* wurtzite AlN (space group P6_3mc, hexagonal), aluminum self-interstitial, charge 0, spin 1/2, about Cs symmetry, nucleus: Al with 4 N at 1.87 to 1.91 Å, 2.83 Å from the atom with the most spin: DFT-HSE06 (remark: the isotropic part lacks core polarization) ²⁷Al principal hyperfine constant A_ii (smallest in magnitude) 16.9 MHz, aluminum-27 A-tensor principal value ranked second by magnitude 17.1 MHz, ²⁷Al principal hyperfine constant A_ii (largest in magnitude) 20.2 MHz
* corundum (Al2O3), oxygen vacancy paired with a nitrogen atom occupying an oxygen lattice site, charge +2, spin 1/2, about C1 symmetry, nucleus: Al with 4 O at 1.80 to 1.92 Å and 1 N at 1.92 Å, 1.92 Å from the atom with the most spin: DFT-HSE06 (remark: the isotropic part lacks core polarization) ²⁷Al principal hyperfine constant A_ii (smallest in magnitude) -17.3 MHz, aluminum-27 A-tensor principal value ranked second by magnitude -20.9 MHz, ²⁷Al principal hyperfine constant A_ii (largest in magnitude) -21.5 MHz